Computed values

Q: What does r²SCAN+D3 give for Tl2Hg3Se4 in C2/c?
A: The E_form is -0.34 eV/atom.

Task: estimate the RPBE result for O18 Pb2 Se5 V3 in Pnma (remark: it relaxed far from the starting structure).
Answer: E_form -1.24 eV/atom